First-principles data

[r2SCAN-D4//ωB97X-D3(BJ)] the gas-phase dissociative electron attachment e⁻ + CF2=CFCH=CH2 → CH2CHCCF2⁻ + F, parent molecule: 1,1,2-trifluoro-1,3-butadiene (remark: not checked against measurements): 0 K thermochemical threshold energy = 3.12 eV
[PBE0-D3(BJ)//ωB97X-D3(BJ)] the gas-phase dissociative ionization e⁻ + RuFCl → RuCl⁺ + F + 2 e⁻ (remark: not checked against measurements): 0 K thermochemical threshold energy = 12.96 eV
[B2GP-PLYP-D3(BJ)//ωB97X-D3(BJ)] SO + Cl⁺ + 2e⁻ channel in the electron ionization of gas-phase SOCl (remark: not checked against measurements): 0 K thermochemical threshold energy = 15.10 eV
[r2SCAN-D4//ωB97X-D3(BJ)] the gas-phase dissociative electron attachment e⁻ + RhCp(NCMe) → Rh(NCMe) + Cp⁻, NCMe: acetonitrile (remark: not checked against measurements): 0 K thermochemical threshold energy = 1.45 eV
[CCSD(T)//ωB97X-D3(BJ)] electron-induced heterolytic cleavage CCl2Br → CCl2⁺ + Br⁻ in the gas phase (remark: not checked against measurements): 0 K thermochemical threshold energy = 8.09 eV
[CCSD(T)//ωB97X-D3(BJ)] electron-induced heterolytic cleavage HfHCl3 → HfCl3⁺ + H⁻ in the gas phase (remark: not checked against measurements): 0 K thermochemical threshold energy = 10.33 eV
[CCSD(T)//ωB97X-D3(BJ)] gas-phase electron-impact dissociative ionization e + MoO2I2 → MoOI2⁺ + O + 2e (remark: not checked against measurements; some of this molecule's thresholds have a large triples correction): 0 K thermochemical threshold energy = 14.66 eV
[PBE0-D3(BJ)//ωB97X-D3(BJ)] gas-phase dissociative electron attachment e⁻ + InMe(OH) → InMe + OH⁻ (remark: not checked against measurements): 0 K thermochemical threshold energy = 0.85 eV
[ωB97M-V//ωB97X-D3(BJ)] gas-phase dissociative electron attachment e⁻ + Zr(allyl)Cl3 → Zr(allyl)Cl2 + Cl⁻ (remark: not checked against measurements): 0 K thermochemical threshold energy = 0.84 eV
[B2GP-PLYP-D3(BJ)//ωB97X-D3(BJ)] the gas-phase dissociative electron attachment e⁻ + PH2(NMe2) → PH2⁻ + NMe2 (remark: not checked against measurements): 0 K thermochemical threshold energy = 1.65 eV
[B2GP-PLYP-D3(BJ)//ωB97X-D3(BJ)] gas-phase electron-impact dissociative ionization LaF + e⁻ → F⁺ + La + 2e⁻ (remark: not checked against measurements; includes a large, rough spin-orbit shift; spin-contaminated; an atom's spin-orbit lowering may be too small): 0 K thermochemical threshold energy = 23.98 eV
[r2SCAN-D4//ωB97X-D3(BJ)] gas-phase dissociative ionization e⁻ + HfEt(NMe2) → HfEt⁺ (rearranged) + NMe2 + 2 e⁻ (remark: not checked against measurements; the spin-orbit correction may lower a closed shell slightly too much): 0 K thermochemical threshold energy = 10.04 eV
[B2GP-PLYP-D3(BJ)//ωB97X-D3(BJ)] the gas-phase dissociative electron attachment e⁻ + MoF5Cl → MoF4Cl⁻ + F (remark: not checked against measurements): 0 K thermochemical threshold energy = -0.04 eV
[ωB97M-V//ωB97X-D3(BJ)] non-resonant production of the fragment ion pair Al⁺ + O2CH⁻ by electron impact on gaseous Al(O2CH) (remark: not checked against measurements): 0 K thermochemical threshold energy = 7.68 eV
[r2SCAN-D4//ωB97X-D3(BJ)] electron-induced heterolytic cleavage IrHF2 → IrHF⁺ + F⁻ in the gas phase (remark: not checked against measurements): 0 K thermochemical threshold energy = 11.07 eV
[B2GP-PLYP-D3(BJ)//ωB97X-D3(BJ)] electron-induced heterolytic cleavage CF3CH2OCF2CHF2 → CHF2CF2OCHCF3⁺ + H⁻ in the gas phase, parent molecule: 1,1,2,2-tetrafluoroethyl 2,2,2-trifluoroethyl ether (remark: not checked against measurements): 0 K thermochemical threshold energy = 12.04 eV
[PBE0-D3(BJ)//ωB97X-D3(BJ)] electron attachment to an isolated SbH2(SiH3) molecule with dissociation into neutral SbH2 and the SiH3⁻ anion (remark: not checked against measurements): 0 K thermochemical threshold energy = 1.13 eV
[PBE0-D3(BJ)//ωB97X-D3(BJ)] gas-phase dissociative electron attachment e⁻ + 4-MeOC6H4NH2 → C6H6NO⁻ (SMILES Nc1ccc([O])cc1) + CH3, parent molecule: 4-methoxyaniline (remark: not checked against measurements): 0 K thermochemical threshold energy = 0.73 eV
[r2SCAN-D4//ωB97X-D3(BJ)] the gas-phase dissociative ionization e⁻ + CH2=NH → H2CN + H⁺ + 2 e⁻, parent molecule: methanimine: 0 K thermochemical threshold energy = 17.10 eV
[r2SCAN-D4//ωB97X-D3(BJ)] the gas-phase ion-pair formation e⁻ + TaI4 → TaI3⁺ + I⁻ + e⁻ (remark: not checked against measurements): 0 K thermochemical threshold energy = 7.06 eV
[CCSD(T)//ωB97X-D3(BJ)] dissociative ionization of gaseous P(NH2) by electron impact yielding P⁺ + NH2 + 2 e⁻ (remark: not checked against measurements; a ground state's spin is unsure): 0 K thermochemical threshold energy = 13.48 eV
[PBE0-D3(BJ)//ωB97X-D3(BJ)] gas-phase dissociative ionization e⁻ + GaMe2(tBu) → GaMe2⁺ + tBu + 2 e⁻ (remark: not checked against measurements): 0 K thermochemical threshold energy = 8.46 eV
[CCSD(T)//ωB97X-D3(BJ)] the gas-phase dissociative ionization e⁻ + TeHF → TeF⁺ + H + 2 e⁻ (remark: not checked against measurements): 0 K thermochemical threshold energy = 11.75 eV
[PBE0-D3(BJ)//ωB97X-D3(BJ)] electron-induced heterolytic cleavage TeOBr2 → TeBr2⁺ + O⁻ in the gas phase (remark: not checked against measurements): 0 K thermochemical threshold energy = 10.58 eV